Calculated properties

When O7 Si2 Ti1 Y1 in No. 5 is calculated with r2SCAN+U, the mean onsite force constant of the yttrium atoms is 247 N/m, the mean onsite force constant of the titanium atoms is 270 N/m, the mean onsite force constant of the silicon atoms is 717 N/m and the mean onsite force constant of the oxygen atoms is 310 N/m. We ran r2SCAN+rVV10 on Ga2 Mg2 S3 Te2 in No. 164 and found that its mean onsite force constant of the magnesium atoms is 66 N/m, its mean onsite force constant of the gallium atoms is 170 N/m, its mean onsite force constant of the tellurium atoms is 129 N/m and its mean onsite force constant of the sulfur atoms is 112 N/m. We ran r2SCAN on Li4Ta3NbO12 in R3 and found that its mean onsite force constant of the lithium atoms is 49 N/m, its mean onsite force constant of the tantalum atoms is 525 N/m, its mean onsite force constant of the niobium atoms is 491 N/m and its mean onsite force constant of the oxygen atoms is 227 N/m. When F1 Na3 O9 Si3 Sn1 in No. 12 is calculated with r2SCAN, the mean onsite force constant of the sodium atoms is 61 N/m, the mean onsite force constant of the tin atoms is 454 N/m, the mean onsite force constant of the silicon atoms is 763 N/m, the mean onsite force constant of the oxygen atoms is 338 N/m and the mean onsite force constant of the fluorine atoms is 80 N/m. We ran r2SCAN on B1 Ge1 Li1 O4 in No. 82 and found that its mean onsite force constant of the lithium atoms is 67 N/m, its mean onsite force constant of the germanium atoms is 606 N/m, its mean onsite force constant of the boron atoms is 492 N/m and its mean onsite force constant of the oxygen atoms is 346 N/m. When Al8 Ca1 Mn4 in No. 139 is calculated with r2SCAN, the mean onsite force constant of the calcium atoms is 90 N/m, the mean onsite force constant of the manganese atoms is 148 N/m and the mean onsite force constant of the aluminum atoms is 106 N/m. We ran r2SCAN+U on Ba2 Fe1 In1 O5 in No. 36 and found that its mean onsite force constant of the barium atoms is 110 N/m, its mean onsite force constant of the iron atoms is 313 N/m, its mean onsite force constant of the indium atoms is 224 N/m and its mean onsite force constant of the oxygen atoms is 140 N/m. We ran r2SCAN on Er1 Rh1 Sn1 in No. 189 and found that its mean onsite force constant of the erbium atoms is 102 N/m, its mean onsite force constant of the rhodium atoms is 98 N/m and its mean onsite force constant of the tin atoms is 134 N/m.